r2SCAN+U gives copper tantalum niobium oxide (Cu₂Ta₃NbO₁₁) (Cc, no. 9) a ΔE_f of -2.67 eV/atom.

G0W0 from r2SCAN predicts that indium tantalum sulfide (InTaS₂) (P6₃/mmc, no. 194) has an inelastic lifetime τ of 2 eV electrons in the G0W0 approximation of 9.6 fs, a G0W0 electron inelastic scattering length at 2 eV of 5.6 nm, a G0W0 electron inelastic scattering length at 5 eV of 0.9 nm, a G0W0 hole lifetime at 2 eV of 13.4 fs and a hot-hole inelastic mean free path λ_h at 2 eV from one-shot GW of 4.8 nm.

G0W0 from r2SCAN gives sodium indium fluoride (Na₃In₅F₁₂) (Im-3, no. 204) a G0W0 band narrowing at the Fermi level (r2SCAN starting point) of -2 %, a G0W0 occupied bandwidth (r2SCAN starting point) of 1.70 eV and a quasiparticle renormalization factor Z at E_F from G₀W₀ on top of r²SCAN of 0.59.

r2SCAN+rVV10 predicts that MoSi₂N₄ (P6₃/mmc, no. 194) has an incompressibility of 138 GPa.

r²SCAN predicts that lanthanum cobalt germanide (LaCoGe) (P-62m, no. 189) has a mass density of 6.95 g/cc, a formation energy with respect to competing phases of 224 meV/atom, a cohesive energy of 4.59 eV/atom and a density of states at the Fermi level of 0.27 per eV per atom.

r2SCAN+U gives copper tantalum oxide (CuTaO₃) (R-3c, no. 167) a G of 86 GPa and a Young's modulus E of 228 GPa.

r²SCAN gives VO (P63/mmc) (temperature: 300, grain: 2) a relative weight of four-phonon processes in the scattering of heat-conducting phonons at 300 K (r2SCAN Boltzmann transport) of 3.7 % and a phonon mean free path at 50% cumulative lattice thermal conductivity at 300 K (BTE, r2SCAN) of 115.0 nm.

r²SCAN gives lithium germanide (Li₅Ge₃) (P6₃/mcm, no. 193) a ΔE_f of -0.24 eV/atom.

r²SCAN gives intermetallic Ta₂Nb₂In (I4/mmm, no. 139) a mass density of 11.79 g/cc, a formation energy with respect to competing phases of 27 meV/atom, a cohesive energy of 6.23 eV/atom and a density of states at the Fermi level of 0.71 per eV per atom.

r²SCAN predicts that intermetallic Mn₆Fe₇ (R-3m, no. 166) has a calculated energy gap of 0.00 eV.

r²SCAN gives tantalum germanide (Ta₂Ge) (Pnma, no. 62) a ΔE_f of -0.38 eV/atom.

Meep, on r2SCAN predicts that scandium rhodium carbide (ScRh₃C) (Pm-3m, no. 221) (gap: HSE06, wavelength: 365, period: 100, width: 30, height: 150) has a wire-grid polarizer extinction ratio at 365 nm of 41.3 dB and a WGP transmittance at 365 nm of 63 %.

r2SCAN+rVV10 predicts that AuCuAsP₃ (P-1, no. 2) has a ΔE_f of -0.06 eV/atom.

r²SCAN gives HfTaB2N (R3m) a mass density of 12.96 g/cc, a formation energy with respect to competing phases of 138 meV/atom, a cohesive energy of 7.42 eV/atom and a density of states at the Fermi level of 0.17 per eV per atom.

r²SCAN predicts that rubidium iron telluride (RbFe₃Te₃) (P2₁/m, no. 11) has a mass density of 5.66 g/cc, a formation energy with respect to competing phases of 86 meV/atom, a cohesive energy of 3.42 eV/atom and a density of states at the Fermi level of 0.60 per eV per atom.

GGA-PBEsol gives intermetallic Tb₂MgCu₆Al₉ (P6/mmm, no. 191) an incompressibility of 106 GPa.

GGA-PBEsol gives RhO₂ (rhodium(IV) oxide) (I4/m, no. 87) a volume per atom of 12.8 Å³ per atom.

r2SCAN+U gives Li7V2O6F3 (C2/m) a magnetic moment of 0.00 μB/atom.

r²SCAN gives gadolinium yttrium oxide (GdYO₃) (R-3, no. 148) a mass density of 6.54 g/cc and a cohesive energy of 7.08 eV/atom.

r²SCAN gives CoNiBe2 (Pmc21) a ΔE_f of -0.21 eV/atom.

r2SCAN+U predicts that zinc manganese indium oxide (ZnMnIn₄O₈) (F-43m, no. 216) has an incompressibility of 153 GPa.

HSE06 with spin-orbit coupling where it matters, over all directions gives AsTeSe₂ (P1, no. 1) an electron effective mass of 0.29 mₑ.

r2SCAN+U gives Cu3Be2B6O14 (P-43m) a ΔE_f of -2.10 eV/atom.

perturbation theory (r2SCAN) gives Ag2CdSiTe4 (I-42m) (temperature: 300, bands: hse06, carriers: holes, doping: 19) a high-frequency dielectric constant used as input to AMSET of 9.4.